First-principles data

- wurtzite-phase Al$_{0.67}$Sc$_{0.33}$N(0001) layer between two aluminum (111) contacts held at the same potential, 8 cation planes thick, ordered alloy with zigzag chains of the rarer cation, fcc Al strained to fit the film, abrupt single-domain model, with 1/3 N removed and 1/3 O added for each outermost cation at its top interface, polarized toward the top interface: r2SCAN+rVV10 (remark: not checked against measurements; an electrode reconstructed; an electrode reconstructed in the reference capacitor; includes any change in the interface's reconstruction) energy change from the stoichiometric interface (relative to N2 and O2 at 0 K, uncorrected) -2.53 eV per N replaced